## ordered Cd$_{0.4}$Hg$_{0.6}$S$_{0.2}$Te$_{0.8}$ in Cm
DFT-LDA results
energy of formation: -0.26 eV per atom

## CrIr$_3$ in P2/m
r2SCAN meta-GGA results
remark: not the ground state
energy of formation: -0.14 eV per atom

## AcHO in R$\bar{3}$m
HSE06 hybrid DFT results
energy of formation: -2.25 eV per atom

## AuBaO$_2$ in P6$_3$/mmc
r2SCAN meta-GGA results
energy of formation: -1.48 eV per atom

## As$_2$BaPd in Cmcm
DFT-LDA results
remark: doubtful: it includes the strain energy of another functional's geometry
energy of formation: -0.88 eV per atom

## LaLuPS in R3m
optB88-vdW results
energy of formation: -1.99 eV per atom

## InAl3As3P in Pm
HSE06 hybrid DFT results
energy of formation: -0.55 eV per atom

## AuBaGeSr in R3m
HSE06 hybrid DFT results
energy of formation: -0.59 eV per atom